Simulation summary

| compound | symmetry | system | functional | remark | result | expt. |
|---|---|---|---|---|---|---|
| RhPCl2 | - | substitutional arsenic impurity at the phosphorus site (AsP) in a sheet, on 1 of 9 sublattice sites | MS1 | doubtful | ionization potential 7.1 eV | - |
| Mo3B2 | P4/mbm | - | DFT (r2SCAN) | - | lattice parameter along the a axis 6.012 Å; unit cell dimension c 3.144 Å | a = 6, c = 3.15 Å (U3Si2 type) |
| OsTlO3 | R-3 | - | DFT (r2SCAN) | - | average volume per atom 17 Å³/atom | - |
| Fe6IrPtAl8 | I4/mmm | - | MACE-MPA-0 (machine-learned potential) | - | bulk modulus B_0 172 GPa | - |
| AuInTe2 | Pccm | - | HSE06+D3 | - | lattice parameter along the a axis 5.161 Å; lattice constant b 7.250 Å; unit cell dimension c 7.172 Å; calculated density 7.016 g/cm³; mean nearest-neighbour (NN) spacing 2.640 Å; average layer spacing d_avg 5.161 Å | - |
| Mg2AgGaS4 | I-42m | (100) slab, 11.4 Å thick | hybrid DFT (HSE06) | - | EA 4.4 eV | - |
| Co4NiIn5 | P4/mmm | (110) slab, 8.7 Å thick | DFT-PBEsol | doubtful | magnetization M 0.1 μ_B/atom | - |
| HfRhAs | Pnma | - | DFT-PBEsol | - | average volume per atom 16 Å³/atom | - |
| ordered W0.5Mo0.5S1.5Se0.5 | Pmc2_1 | - | mTASK | - | theoretical band gap E_g 1.5 eV | - |
| D03 Fe3Ge | - | substitutional aluminum impurity at the iron site (AlFe) (next to 8 Fe), on 1 of 24 sublattice sites | PBEsol+DMFT | - | maximum dynamically screened moment of a d shell in the paramagnetic state 2.422 μB; largest instantaneous d-electron local moment 2.659 μB | - |
| Ga6P3As2Sb | Pmm2 | neutral antimony-on-phosphorus antisite (SbP) (site 2 of 3), 24-atom cell, chemical potentials of the pure elements | DFT-PBEsol | - | defect formation enthalpy ΔH_f 0.8 eV | - |
| ScInCrF6 | C2 | (100) surface, 5.8 Å film | DFT-PBEsol | - | EA 2.7 eV | - |
| Rh2NiInB | P2/m | substitutional selenium impurity at the boron site (SeB), on 1 of 6 sublattice sites | optB88-vdW | - | DOS near E_F (about ±0.4 eV) 0.498 states/eV per atom | - |
| gamma-iron disilicide | - | (110) slab, 3.8 Å thick | DFT-PBEsol | - | E_surf 1.7 J m-2 | - |
| MgAs2O6 | P-31m | (11-20) surface, 9.6 Å film | DFT (r2SCAN) | - | EA 5.3 eV | - |
| ordered HgS0.5Se0.25Te0.25 | Pmm2 | substitutional arsenic impurity at the selenium site (AsSe), on 1 of 4 sublattice sites | hybrid DFT (HSE06) | doubtful: it includes the strain energy of another functional's geometry | energy of substitution 1.5 eV | - |